Zn₄OTe₃ (space group P4̄3m) was studied in TM, where its theoretical electronic band gap equals 0.00 eV. Within r2SCAN-L, Sn₂PbMgTe₄ (space group P2/m) is found to have a theoretical electronic band gap of 0.15 eV.